Calculations on a thin (100)-oriented layer of Hf2TaSi2 (about 14 Å thick (on the ordered crystal's own axes)) with LDA yield a vacuum work function of 4.23 eV. With HSE, we obtain for a (100) film of ScHfSn (about 8 Å thick ({110} on the underlying tetragonal axes), with Zr for the outermost Sc) a vacuum work function of 3.95 eV. With GGA-PBEsol, we obtain for the (100) surface of Sc3Pd2 in P4/mbm (10.9 Å film) a vacuum work function of 3.71 eV. With GGA-PBEsol, we obtain for the (1 1 0) surface of chromium monosilicide in P4/nmm, no. 129 (10.6 Å film) a vacuum work function of 4.67 eV. In the lab, CrSi (P213) shows a work function of 3.47 eV (298 K). Calculations on the (11-20) surface of Mg2Ag3In in P-3m1, no. 164 (7.0 Å film) with LDA yield a vacuum work function of 4.44 eV. With HSE, we obtain for the (0 0 1) surface of HT-TiPtGe (11.2 Å film) a vacuum work function of 4.45 eV. Calculations on the (1 1 0) surface of MgZr2Pt in P4mm, no. 99 (7.0 Å film) with HSE yield a vacuum work function of 3.79 eV. Calculations on the (0 1 0) surface of Sc4NS in C2/m, no. 12 (8.4 Å film) with GGA-PBEsol yield a vacuum work function of 3.08 eV. Calculations on the (1 0 0) surface of LaPdGa2Si in Imm2, no. 44 (6.3 Å film) with GGA-PBEsol yield a vacuum work function of 3.97 eV. With HSE, we obtain for the (11-20) surface of Mo2AlC in R3m, no. 160 (9.0 Å film) a vacuum work function of 3.87 eV. With MS1, we obtain for the (1 1 0) surface of NiCu2Zn3 in P4/mmm, no. 123 (7.5 Å film) a vacuum work function of 4.43 eV. With r²SCAN, we obtain for the (1 0 0) surface of NbCuAl in I4mm, no. 107 (8.6 Å film) a vacuum work function of 3.89 eV. With N12, we obtain for the (10-10) surface of Nb3CN2 in P-62m, no. 189 (13.3 Å film) a vacuum work function of 3.56 eV. With AM05, we obtain for a thin (110)-oriented layer of SrCa4Mg (about 8 Å thick (on the ordered crystal's own axes)) a vacuum work function of 1.54 eV. Calculations on a substitutional P impurity at the Se site (P_Se) (next to 1 Hf and 2 Ti) in a sheet of HfTi2VSe8 (1 in 16) with HSE (remark: doubtful: this k-mesh is coarse for a metal) yield a vacuum work function of 5.99 eV. With HSE, we obtain for the (1 1 0) surface of Y4AgZn in P4/mmm, no. 123 (7.5 Å film) a vacuum work function of 2.96 eV. With r2SCAN+rVV10, we obtain for the (1 1 0) surface of WMo2Cr in P4/mmm, no. 123 (8.7 Å film) a vacuum work function of 4.79 eV. With HSE03, we obtain for the (100) surface of Hf2Co2Au in P4/mbm (6.9 Å film) a vacuum work function of 3.69 eV. Calculations on the (1 1 0) surface of ScIrCoSn in F-43m, no. 216 (4.4 Å film) with r2SCAN+rVV10 yield a vacuum work function of 3.69 eV. Calculations on the (0 1 0) surface of ZrMoSi in Pnma, no. 62 (5.2 Å film) with HSE yield a vacuum work function of 3.98 eV. With HSE, we obtain for the (1 0 0) surface of TiCo2Al in Imm2, no. 44 (9.2 Å film) (remark: doubtful: a missing or small moment may come from starting with too little spin, or none) a vacuum work function of 4.44 eV. Calculations on a thin (11-20)-oriented layer of InGa4Bi (about 7 Å thick, with Ge for the outermost Ga) with GGA-PBEsol (remark: doubtful) yield a vacuum work function of 4.07 eV. Calculations on the (1 0 0) surface of Zr2ZnIn in I4/mmm, no. 139 (6.5 Å film) with GGA-PBEsol yield a vacuum work function of 3.79 eV. With r²SCAN, we obtain for the (010) surface of CsRbAuP in Ama2 (15.2 Å film) a vacuum work function of 1.98 eV. With vdW-DF-cx, we obtain for the (11-20) surface of CaIrGaAl in R3m, no. 160 (8.5 Å film) a vacuum work function of 3.70 eV. Calculations on the (1 0 0) surface of Fe2PdNi2 in P4/mbm, no. 127 (13.5 Å film) with r²SCAN yield a vacuum work function of 4.26 eV. Calculations on the (0 0 1) surface of Ta2NbW3Mo6 in Immm, no. 71 (20.1 Å film) with r2SCAN+SOC yield a vacuum work function of 4.61 eV. With GGA-PBEsol, we obtain for the (11-20) surface of CePdP in P6_3/mmc, no. 194 (8.3 Å film) a vacuum work function of 3.39 eV. With HSE, we obtain for the (1 1 0) surface of La5Se4S in I4/mmm, no. 139 (9.0 Å film) (remark: doubtful) a vacuum work function of 2.16 eV. With r²SCAN, we obtain for the (100) surface of Pt4PdCu4 in I4/mmm (8.0 Å film) a vacuum work function of 4.92 eV. Calculations on the (110) surface of MgY2S3 in I4/mmm (10.7 Å film) with GGA-PBEsol yield a vacuum work function of 2.47 eV. Calculations on a thin (010)-oriented layer of Pt2B (about 8 Å thick, with Au for the outermost Pt) with LDA yield a vacuum work function of 5.12 eV.